Simulation summary

Formula  Space group  Method  Remark  Result
Pd3TlH  Pm-3m  DFT (r2SCAN)  -  density 12.72 g/cm³; energy above competing phases -90 meV/atom; cohesive energy 3.63 eV/atom; states at Fermi level 0.08 per eV per atom
CsNbCl3  Fd-3m  r2SCAN+rVV10  the magnetic order is undecided  magnetic moment 0.00 μB per atom
NeSrTa2O6  Amm2, no. 38  hybrid DFT (HSE06)  -  formation energy -2.73 eV per atom
Cu2TiCl6  R-3, no. 148  DD-r2SCANH with spin-orbit coupling  -  excess of the least direct gap over the band gap by DD-r2SCANH 0.09 eV